Simulation summary

Task: estimate the r2SCAN meta-GGA result for orthorhombic lanthanum yttrium oxide.
Answer: volume per atom 15.3 Å³ per atom

Q: What does SevenNet-l3i5 (machine-learned potential) give for Cr3W in C2/m, #12?
A: The volume per atom is 12.7 Å³ per atom.

Task: estimate the GGA-PBEsol result for lanthanum orthoantimonate in I4_1/a, #88.
Answer: volume per atom 14.1 Å³ per atom

Q: What does HSE06 hybrid DFT give for Al5GaN5P in R3?
A: The volume per atom is 11.8 Å³ per atom.

Q: What does GGA-PBEsol give for Pt5Cu in P4/mmm?
A: The volume per atom is 14.4 Å³ per atom.

Task: estimate the GGA-PBEsol result for Sr2AcYO4I2 in Amm2, #38.
Answer: volume per atom 23.5 Å³ per atom

Task: estimate the HSE06 hybrid DFT result for Fr2HgF2Cl2 in I4/mmm.
Answer: volume per atom 29.8 Å³ per atom

Task: estimate the MS-PBEl result for Nb2WRh3Al6 in Cmmm.
Answer: volume per atom 14.7 Å³ per atom